compound	symmetry	case	lab value	functional	result
LaTiTaO6	P-31c	-	-	r2SCAN meta-GGA	D_calc 6.33 g/cm^3; energy relative to competing phases 21 meV atom⁻¹; atomization energy per atom 7.19 eV/atom
VFeO₃	Pna2₁	-	-	r2SCAN+U	D_calc 4.81 g/cm^3; energy relative to competing phases 29 meV atom⁻¹
AlAuLu	P6̄m2	spin-paired calculation	-	r2SCAN meta-GGA	D_calc 11.04 g/cm^3; atomization energy per atom 4.58 eV/atom; total density of states (TDOS) at E_F 0.32 per eV per atom
Fe₂O₃	Pnma	-	Fe2O3 (R-3c): density 5.25 g/cm³ (288 to 293 K), cohesive energy 4.98 eV per atom	DFT (PBE)	D_calc 3.07 g/cm^3; energy relative to competing phases 27 meV atom⁻¹; atomization energy per atom 5.09 eV/atom
cubic perovskite TiBaO₃	-	-	density 6.017 g/cm³ (cubic, above 393 K)	DFT (PBE)	D_calc 5.96 g/cm^3; energy relative to competing phases 13 meV atom⁻¹; atomization energy per atom 6.40 eV/atom
ZnTaTi₂C₂	P6₃/mmc	-	-	r2SCAN meta-GGA	D_calc 7.86 g/cm^3; energy relative to competing phases 31 meV atom⁻¹; total density of states (TDOS) at E_F 0.44 per eV per atom
Ni₂Mg₄CuO₈	P1̄	-	-	r2SCAN+U	D_calc 4.65 g/cm^3; energy relative to competing phases 37 meV atom⁻¹
CoFeTi₂	Fm3̄m	-	-	r2SCAN meta-GGA	D_calc 6.60 g/cm^3; energy relative to competing phases -1 meV atom⁻¹; atomization energy per atom 5.01 eV/atom; total density of states (TDOS) at E_F 0.44 per eV per atom
Sc₄Ba₃F₁₈	R3	spin-paired calculation	-	r2SCAN meta-GGA	D_calc 4.19 g/cm^3; atomization energy per atom 5.76 eV/atom
AuLi₅O₄	C2/m	-	-	DFT (PBE)	D_calc 4.69 g/cm^3; energy relative to competing phases -17 meV atom⁻¹; atomization energy per atom 3.90 eV/atom
Cu₂KClF₅	Ima2	-	-	r2SCAN+rVV10	D_calc 3.50 g/cm^3; atomization energy per atom 3.61 eV/atom; total density of states (TDOS) at E_F 0.185 per eV per atom
rock-salt NbC	Fm-3m	-	density 7.6 g/cm³ (rock-salt), cohesive energy 1570 kJ/mol, or 8.136 eV per atom (B1)	DFT (PBE)	D_calc 7.72 g/cm^3; atomization energy per atom 7.97 eV/atom; total density of states (TDOS) at E_F 0.37 per eV per atom
CoSrH₃	Pm3̄m	-	-	r2SCAN meta-GGA	D_calc 4.94 g/cm^3; energy relative to competing phases 47 meV atom⁻¹; atomization energy per atom 3.17 eV/atom
NiNa₂O₂	C2/m	-	-	r2SCAN+rVV10	D_calc 3.98 g/cm^3; energy relative to competing phases 9 meV atom⁻¹; atomization energy per atom 3.98 eV/atom
KSr2NbS5	I4/mcm	-	-	r2SCAN meta-GGA	D_calc 3.27 g/cm^3
RuMgLaSrO₆	R3	-	-	r2SCAN meta-GGA	D_calc 6.09 g/cm^3; energy relative to competing phases -18 meV atom⁻¹; atomization energy per atom 5.76 eV/atom